Computed values

Calculations on the Sc₆C₂Bi₃(101) surface (space group I4/mmm, No. 139) (t_film = 4.3 Å) with r2SCAN+SOC yield a work function of 2.96 eV.
With HISS, we obtain for a (110) film of Cu8Sb (about 11 Å thick, with Mn for the outermost Cu) a calculated band gap of 0.00 eV.
With MS2, we obtain for Sn₂WMoS₈ (space group P6̄m2, No. 187) (remark: doubtful: it includes the strain energy of another functional's geometry) a formation energy of -0.44 eV/atom.
With DFT-LDA, we obtain for the Cu_Pt defect (site 2 of 3) in Sr₂Pt₄Zn₃Al (space group P4̄m2, No. 115) (x_Cu = 5%) a density of states within about 0.4 eV of the Fermi level of 0.356 states/eV per atom.
Calculations on the N_O defect in K₄IrO₄ (space group C2/m, No. 12) (on 1 of 16 sublattice sites) with r²SCAN yield a net spin moment of the cell of 9 μB.
Calculations on the Ti₆ZnAs₂(101̄0) surface (space group P6̄2m, No. 189) (t_film = 11.9 Å) with SCAN+rVV10 yield a work function of 3.93 eV.
With mBEEF, we obtain for a free-standing 2D crystal of Pt₃TeSe₅ (space group R3, No. 146) (1 ML) (remark: doubtful) an ionization energy of 5.98 eV.
With PET-OMAD-S (machine-learned potential), we obtain for the TaRu₅Si₄(110) surface (space group P4/mmm, No. 123) (t_film = 4.1 Å) a surface energy of 2.13 J/m2.
Calculations on Nb₂Cr₃Si (space group R3̄m, No. 166) with r²SCAN yield a lattice constant a of 4.804 Å and a lattice constant c of 12.27 Å.
Calculations on the PbSn₄S₅(100) surface (space group I4, No. 79) (t_film = 4.6 Å) with HSE (remark: doubtful: the cells may differ in a second way, such as a distortion that only some of them made, so their differences needn't come from the stated change) yield a calculated band gap of 1.07 eV.
Calculations on a free-standing 2D crystal of P₂WO₈ with HSE yield a calculated widest gap near the Fermi level of 2.903 eV and a calculated gap between filled and empty levels of 2.903 eV.
With DFT-LDA, we obtain for LiYF4 (space group I41/a) (remark: doubtful: it includes the strain energy of another functional's geometry) a formation energy of -4.01 eV/atom.
With r²SCAN, we obtain for the Sn_Sb defect in SrMn₂Sb₂ (space group P3̄m1, No. 164) (on 1 of 12 sublattice sites) a substitution energy of 1.29 eV.
With GGA-PBEsol, we obtain for Bi substituting for Hf in a sheet of HfZr2S6 (1 in 4) a work function of 6.57 eV.
With r²SCAN, we obtain for the neutral Au_La defect in LaCuAuGe₂ (space group I4̄m2, No. 119) (25 atoms per supercell) a density of states within about 0.4 eV of the Fermi level of 0.312 states/eV per atom.
Calculations on a (110) film of MnNi3Ga (about 8 Å thick (on the ordered crystal's own axes)) with HSE (remark: doubtful) yield a work function of 4.33 eV.